[DFT-r2SCAN] amorphous In-Ga oxide (In:Ga = 1:1), 36 Ga atoms, defect-free, quenched sample 7 (remark: not checked against measurements; a learned potential made the glass): initial-state ΔBE(Ga 1s), avg. of the 25 atoms bonded to 4 O vs. avg. of all Ga = 0.03 eV, initial-state ΔBE(Ga 1s), avg. of the 11 atoms bonded to 5 O vs. avg. of all Ga = -0.08 eV
[DFT-r2SCAN] amorphous In-Ga-Zn-O (In:Ga:Zn = 1:1:4), 12 Ga atoms, defect-free, quenched sample 5 (remark: not checked against measurements; a learned potential made the glass): initial-state ΔBE(Ga 1s), avg. of the 12 atoms bonded to 4 O vs. avg. of all Ga = 0.00 eV
[DFT-r2SCAN] amorphous Ga-Zn-O with Ga:Zn = 1:1, 36 Ga atoms, defect-free, quenched sample 3 (remark: not checked against measurements; a learned potential made the glass): initial-state ΔBE(Ga 1s), avg. of the 28 atoms bonded to 4 O vs. avg. of all Ga = 0.01 eV, initial-state ΔBE(Ga 1s), avg. of the 8 atoms bonded to 5 O vs. avg. of all Ga = -0.03 eV
[DFT-r2SCAN] amorphous In-Ga-Zn-O (In:Ga:Zn = 2:3:1), 36 Ga atoms, defect-free, quenched sample 4 (remark: not checked against measurements; a learned potential made the glass): initial-state ΔBE(Ga 1s), avg. of the 24 atoms bonded to 4 O vs. avg. of all Ga = 0.00 eV, initial-state ΔBE(Ga 1s), avg. of the 10 atoms bonded to 5 O vs. avg. of all Ga = 0.05 eV